P6/mmm NbAu2(10-10) on P-1 CaGe2O5(010) by r2SCAN+rVV10 (remark: this method failed a lab check: work of separation) => work of separation 2.77 J/m²
Mo0.5W0.5S2 on PtSeS by HSE06 with r2SCAN's spin-orbit shift => calculated lower sheet's gap 2.111 eV, calculated upper sheet's gap 2.051 eV
film of YSi2(001) (I41/amd) on ZrRh3(100) (Pm-3m) by r2SCAN+rVV10 => work of separation 6.15 J/m², shortest distance across 2.29 Å, contact potential -0.33 eV
C49-TiSi2 in contact with AlAs(110) by r2SCAN with HSE06 band edges (remark: this method failed a lab check: a barrier's change between two contacts on one III–V crystal; this method failed a lab check: a barrier's change between two nitrides or other such compounds on Si or Ge) => electron barrier 0.65 eV, hole barrier 1.35 eV
Pb on ZnS(110) by r2SCAN meta-GGA => interface energy 0.37 J/m²
film of Sb2Se3(100) (Pnma) on LaScO3(001) (Pnma) by r2SCAN+rVV10 => work of separation 0.60 J/m², shortest distance across 2.14 Å, interface dipole 0.52 eV
crystalline CuW gate electrode on HfSiO4, interfacial oxygen 7 nm⁻² by r2SCAN meta-GGA (remark: a learned potential made the glass; this method failed its lab check) => effective work function 5.117 eV
RuSi(100) (P213) covered by P2O5(100) (Pnma) by r2SCAN+rVV10 with HSE06 band edges => valence offset (film less substrate) -6.52 eV, conduction offset (film less substrate) 0.39 eV
Se impurity on the Si site at the interface between C54-phase TiSi2(111) and Si(001), 1.12×10¹⁴/cm² by HSE06 hybrid DFT (remark: an idealized interface; the same calculation in r2SCAN failed its lab check) => segregation energy (from the interior of Si) -2.08 eV, segregation energy (from the interior of C54-TiSi2) -0.71 eV, partition energy (inside C54-TiSi2 less inside Si) -1.37 eV, shift of the electron barrier (doped less clean) 0.01 eV
TiW(110) (Fd-3m) [bcc (110)] contact on CaTiO3(001) (Pnma) by r2SCAN+rVV10 with HSE06 band edges (remark: this method failed a lab check: a barrier's change between two metals on one substrate) => electron barrier 0.21 eV, hole barrier 3.71 eV
SrV2O6(101) (Pnma) covered by Mg3BN3(10-10) (P63/mmc) by r2SCAN+rVV10 with HSE06 band edges => valence offset (film less substrate) 2.87 eV, conduction offset (film less substrate) 1.24 eV
ErSi in contact with Si(111), with interfacial Ti by r2SCAN with HSE06 band edges (remark: this method failed its lab check; 4f levels left out) => electron barrier 0.41 eV, hole barrier 0.71 eV
interfacial Si occupying the Ga site at the Pt(311)/GaN(10-10) contact, 0.67×10¹⁴/cm² by r2SCAN meta-GGA (remark: the reference site may not be converged; an idealized interface; this method failed its lab check on Si and Ge) => segregation energy (from the interior of GaN) -1.05 eV
film of Pd(111) (Fm-3m) on BeSiN2(100) (Pna21) by r2SCAN+rVV10 => shortest distance across 2.06 Å, interface dipole 0.18 eV
GdSi in contact with AlP(001) by r2SCAN meta-GGA => interface energy -0.03 J/m²
Pnma Cr3C2(100) on P63/m Si3N4(10-10) by r2SCAN+rVV10 => shortest distance across 1.82 Å, interface dipole -1.58 eV